Formula, Space group, System, experiment, Functional, Energy of formation [eV/atom]
Nd3Ni6Ga2, Im-3m, -, -, r2SCAN meta-GGA, -0.4
V2MgO5, "Cmcm, #63", -, -, r2SCANh, -2.8
BiSe2, C2/m, -, -, r2SCAN+rVV10, -0.3
BaHCl3, "P21/c, #14", -, -, r2SCAN+rVV10, -2.0
CdBe2Te3, Cmc21, -, -, r2SCAN+rVV10, -0.5
Ni4Co25, "I-43m, #217", -, -, r2SCAN meta-GGA, 0.1
Hf4ScN6, "Cmcm, #63", -, -, r2SCAN meta-GGA, -1.9
Zr3B4, "Immm, #71", -, -, r2SCAN meta-GGA, -0.9
kotulskite (PdTe), P63/mmc, -, "formation enthalpy = -0.195 eV/atom (kotulskite, 298.15 K)", r2SCAN+rVV10, -0.4
DyS, P63/mmc, -, -, r2SCAN meta-GGA, -2.3
InSe, P-3m1, -, "InSe (phase not stated): formation enthalpy = -118 kJ/mol, or -0.6115 eV/atom (298.15 K)", r2SCAN+rVV10, -0.6
CuSm2Ge2O8, "Cm, #8", -, -, r2SCAN meta-GGA, -2.5
BiTl5Te4, "C2/m, #12", -, -, r2SCAN meta-GGA, -0.3
chalcopyrite ZnGeAs2, "I-42d, #122", -, formation enthalpy = -73.2 kJ/mol, HSE06 hybrid DFT, -0.2
Ba24Pt3Ti20O69(CO3), P3m1, -, -, r2SCAN meta-GGA, -3.1
ScHCl2, "P63/mmc, #194", -, -, rev-vdW-DF2, -1.8
BaICl, "P4/nmm, #129", -, -, r2SCAN+rVV10, -2.6
AgTmTe2, "P3m1, #156", -, -, r2SCAN+rVV10, -1.0
LaOTeSe2, "P4/nmm, #129", -, -, r2SCAN+rVV10, -1.8
Pa15SbN16, "Im-3m, #229", -, -, r2SCAN meta-GGA, -1.6
HfY5N6, "C2/m, #12", -, -, r2SCAN meta-GGA, -2.0
VTa, "P63/mmc, #194", -, -, r2SCAN meta-GGA, -0.1
Sc6GeTe5, "P-62m, #189", -, -, r2SCAN meta-GGA, -1.3
scheelite-type LuVO4, I41/a, -, -, r2SCAN+rVV10, -3.3
AgGeSiP3, "Cc, #9", -, -, HSE06 hybrid DFT, -0.1
Ge7SiF32, I-43m, -, -, optB86b-vdW, -2.5
SrSiO3, "P212121, #19", -, SrSiO3 (C2/c): formation enthalpy = -1633.9 kJ/mol (298 K), r2SCAN meta-GGA, -3.2
In2Ag2GeS6, "Cc, #9", -, -, r2SCAN+rVV10, -0.5
V21Li9O40, "I-4, #82", -, -, r2SCAN+U, -2.5
MgSr15Ge16O48, "I4mm, #107", NSP calculation, -, r2SCANh, -2.4
K2Mg2ZnO4, C2/c, -, -, r2SCAN meta-GGA, -2.1
Ti2Rb2O5, "C2/m, #12", -, -, HSE06 hybrid DFT, -2.8